First-principles data

HSE06 + spin-orbit coupling gives holes in hexagonal Sr2CuZn2P3 (P6_3/mmc) a Seebeck coefficient at 900 K (doping 1e+18 per cm³) of 334 μV/K, a Seebeck coefficient at 900 K (doping 1e+19 per cm³) of 393 μV/K, a Seebeck coefficient at 900 K (doping 1e+20 per cm³) of 205 μV/K and a Seebeck coefficient at 900 K (doping 1e+21 per cm³) of 39 μV/K.

r2SCAN gives cubic TaW7 (Im-3m) a rms displacement along one axis at 0 K (Ta) of 0.025 Å and a rms displacement along one axis at 0 K (W) of 0.025 Å.